{"formula": "perovskite CaSnO3", "case": "stress-free, space group Pnma, pseudocubic axes a ≤ b ≤ c", "xc": "r²SCAN+rVV10", "remark": "not checked against measurements", "average M–X–M angle between connected octahedra [degrees]": 146.2, "largest cell-angle deviation Δθ_max from 90° [degrees]": 1.8}
{"formula": "cubic Sc2O3", "sg": "Ia-3", "case": "Hf on Sc's site, on the 24d site with 6 O neighbours at a mean 2.12 Å, with the pure elements as reservoirs", "xc": "HSE06", "remark": "a hybrid suits this metal reservoir poorly; not checked against measurements", "formation energy (EF = Eg/2) [eV]": -0.54, "thermodynamically stable charge state at EF = E_VBM + Eg/2 [e]": 1, "E_form at the VBM (q = +1) [eV]": -3.40}
{"formula": "step NH₃* + F* → NH₂* + HF* on Ir(111) with a preadsorbed F coverage of 7.8 nm⁻²", "case": "1.03 nm² cell", "xc": "rev-vdW-DF2", "remark": "a lower path, on which other bonds change too, may exist", "dTS(N-H), breaking bond [Å]": 2.04, "H–F distance in the transition state, forming bond [Å]": 0.96, "rigid-slab imaginary frequency at the first-order saddle point, given as a positive number [cm⁻¹]": 210, "net Bader charge of the adsorbate at the transition state [e]": -0.07, "ΔZPE‡ (forward) [eV]": -0.12}
{"formula": "InGaZnO₄ glass", "case": "one He atom, at one cell's lowest site, centred 2.2 Å from the nearest atom of the undisturbed glass, closest contact He to O 2.32 Å, at rest", "xc": "r²SCAN+rVV10", "remark": "a learned potential made the glass", "largest harmonic wavenumber of the guest species with the host immobilized [cm⁻¹]": 490, "2nd highest guest harmonic frequency in the frozen-host approximation [cm⁻¹]": 320, "harmonic vibrational frequency of the guest's 3rd highest mode with the glass atoms frozen [cm⁻¹]": 60}
{"formula": "2×1-reconstructed Si(001) with rebonded SB steps, otherwise H-terminated", "case": "reaction CH3* + H* → CH4(g) (recombinative desorption) at the two atoms of the upper terrace's last dimer (Si-CH3 and Ge-H), 4.73 nm² cell", "xc": "RPBE//r²SCAN+rVV10", "remark": "not checked against measurements", "reaction energy with products at infinite separation [eV]": 0.99, "reaction energy with products still adsorbed [eV]": 1.10, "energy cost of desorbing the gaseous product from the surface [eV]": -0.11}
{"formula": "GaF3(01-12) at its fivefold site", "case": "reaction Ga(NH3)* + 3 F* → Ga vacancy + GaF3(NH3)(g) at a top Ga atom (originally bonded to 5 F), 2.01 nm² cell", "xc": "rev-vdW-DF2//r²SCAN+rVV10", "remark": "not checked against measurements", "E_des of the etch product [eV]": 4.49}
{"formula": "Si at a Σ = 5 (001) twist boundary in fcc Rh", "case": "one solute atom per 0.72 nm²", "xc": "r2SCAN", "remark": "only its sign was checked against measurements", "Rice-Wang change in cleavage work per impurity atom (negative when embrittling), impurity left in place on cleavage [eV]": 0.03, "change in work of separation per unit area (solute left in its as-cleaved position) [J m-2]": 0.01}
{"formula": "O-site N dopant in amorphous InGaZnO (In/Ga/Zn = 2/1/1)", "case": "mean over sites, Fermi level at the conduction band minimum, against ½N2 and ½O2", "xc": "HSE06", "remark": "a learned potential made the glass; not checked against measurements, and a related check on crystals missed", "charged-state formation energy (q = +1) [eV]": 5.46, "charged-state formation energy (q = -1) [eV]": 3.96}
{"formula": "dissociation step *CCHCCHCHCC → *CCHCHCCHC + *C on the (0001) facet of Ru", "xc": "rev-vdW-DF2", "remark": "not checked against measurements", "ΔE of reaction with adsorbates at infinite separation [eV]": -0.71}
{"formula": "extra H atom at an interstitial site near the amorphous HfO₂/amorphous In₂O₃ interface", "case": "0.9 Å into the amorphous HfO2 from interface 2, bonded to 1 O at charge +1, bonded to 2 In at charge -1", "xc": "TASK", "remark": "one site in one model; shallow levels aren't counted", "most stable charge state over the full EF range of the a-In₂O₃ bandgap [e]": 1}
{"formula": "gas-phase reaction [SrMe2]2 → 2 SrMe2", "xc": "PBE0-D3(BJ)", "remark": "not checked against measurements", "heat of dissociation at 298 K [kJ/mol]": 217.1, "entropy of reaction, ΔS_rxn (T = 298 K, P = 1 bar) [J/(mol K)]": 176}
{"formula": "β-Si3N4", "sg": "P63/m", "case": "Mn on Si's site, net spin 4 μB at charge -1 and 5 μB at charge -2", "xc": "r2SCAN", "configuration coordinate displacement ΔQ for the -1/-2 transition [amu^½ Å]": 0.97, "maximum ionic displacement between the -1 and -2 charge states [Å]": 0.10}